{"compound": "TiCoGa4Ge", "space_group": "P4/mmm, No. 123", "method": "BEEF-vdW", "formation enthalpy [eV atom⁻¹]": -0.20}
{"compound": "NaAcSe2", "space_group": "R-3m", "method": "r2SCAN meta-GGA", "formation enthalpy [eV atom⁻¹]": -2.02}
{"compound": "Be2PoTe", "space_group": "R3m", "method": "r²SCAN+rVV10", "formation enthalpy [eV atom⁻¹]": -0.28}
{"compound": "KAg2ScCl6", "space_group": "P21, No. 4", "method": "r²SCAN+rVV10", "formation enthalpy [eV atom⁻¹]": -1.73}
{"compound": "ScThN2", "space_group": "R-3m, No. 166", "method": "r2SCAN meta-GGA", "formation enthalpy [eV atom⁻¹]": -1.80}
{"compound": "Hf2Ir5Au", "space_group": "P4/mmm", "method": "r2SCAN meta-GGA", "formation enthalpy [eV atom⁻¹]": -0.79}
{"compound": "MgHgGeS4", "space_group": "I-4, No. 82", "method": "r2SCAN meta-GGA", "formation enthalpy [eV atom⁻¹]": -0.69}
{"compound": "Sc2Pd2Hg", "space_group": "P4mm, No. 99", "method": "r²SCAN+rVV10", "formation enthalpy [eV atom⁻¹]": -0.71}
{"compound": "Y4Ni4H", "space_group": "P1, No. 1", "system": "spin-unpolarized", "method": "r2SCAN meta-GGA", "formation enthalpy [eV atom⁻¹]": -0.39}
{"compound": "alpha-Na2MgPb", "method": "r2SCAN meta-GGA", "formation enthalpy [eV atom⁻¹]": -0.25}
{"compound": "Ba2BiSb2", "space_group": "Immm", "method": "DFT (PBE)", "formation enthalpy [eV atom⁻¹]": -0.86}
{"compound": "CsFe2P2", "space_group": "I4/mmm, No. 139", "system": "spin-unpolarized", "method": "DFT (PBE)", "formation enthalpy [eV atom⁻¹]": -0.52}